Simulation summary

magnesium gallium nitride MgGaN (space group P4/nmm, No. 129) by DFT-r2SCAN => energy of formation -0.59 eV/atom
Ag1 C2 O6 Y1 (space group C2/c, No. 15) by DFT-r2SCAN => energy of formation -1.95 eV/atom
silver copper indium telluride AgCuIn2Te4 (space group I-4, No. 82) by r2SCAN+rVV10 => energy of formation -0.33 eV/atom
C2 Ca1 O6 Sr1 (space group Pmc2_1, No. 26) by DFT-r2SCAN => energy of formation -2.45 eV/atom
vanadium oxide V4O9 (space group C2/m, No. 12) by r2SCAN+U => energy of formation -2.37 eV/atom
Na2Zn(SeO4)2·2H2O (space group P-1, No. 2) by DFT-r2SCAN => energy of formation -1.23 eV/atom
potassium platinum sulfide K2PtS2 (space group Immm, No. 71) by DFT-r2SCAN => energy of formation -1.12 eV/atom
CsPbPS4 (space group Pnma) by r2SCAN+rVV10 => energy of formation -0.86 eV/atom
gadolinium bismuth oxide Gd3Bi2O8 (space group Cm, No. 8) by DFT-r2SCAN => energy of formation -2.60 eV/atom
NiGeF6 (space group R-3) by r2SCAN+U => energy of formation -2.55 eV/atom
As1 Ir1 Te1 (space group P2_13, No. 198) by DFT-r2SCAN => energy of formation -0.50 eV/atom
BaCdSbF (space group P4/nmm) by r2SCAN+rVV10 => energy of formation -2.05 eV/atom
Mg1 P1 S2 Se1 (space group C2/m, No. 12) by r2SCAN+rVV10 => energy of formation -0.85 eV/atom
hexagonal CuSe by DFT-r2SCAN => energy of formation -0.18 eV/atom; vs experimental value: formation enthalpy = -39.5 kJ/mol (α, 298.15 K, direct synthesis calorimetry)
ytterbium iron phosphide YbFe4P12 (space group Im-3, No. 204) by DFT-r2SCAN => energy of formation -0.51 eV/atom
barium yttrium cobalt oxide Ba2YCoO5 (space group P2_1/c, No. 14) by r2SCAN+U => energy of formation -2.79 eV/atom
Cu3 S1 Se3 Ta1 (space group R3m, No. 160) by DFT-r2SCAN => energy of formation -0.63 eV/atom
Co2 F2 O3 Te1 (space group Pnma, No. 62) by r2SCAN+U => energy of formation -1.69 eV/atom
O1 Se1 Sr1 Zn1 (space group P6_3mc, No. 186) by DFT-r2SCAN => energy of formation -2.01 eV/atom
strontium gold oxide Sr5Au2O8 (space group I4/mmm, No. 139) by DFT-r2SCAN => energy of formation -2.20 eV/atom
barium tungsten fluoride Ba2WF8 (space group C2/m, No. 12) by r2SCAN+U => energy of formation -3.54 eV/atom
CaTiSiO5 (space group C2/c) by DFT-r2SCAN => energy of formation -3.32 eV/atom; vs experimental value: CaTiSiO5 (sphene): formation enthalpy = -621.95 kcal/mol, or -3.3713 eV/atom (298 K)
mercury zinc oxide Hg2ZnO3 (space group Cmc2_1, No. 36) by DFT-r2SCAN => energy of formation -0.70 eV/atom
LaNbO4 (space group P2/c) by DFT-r2SCAN => energy of formation -3.42 eV/atom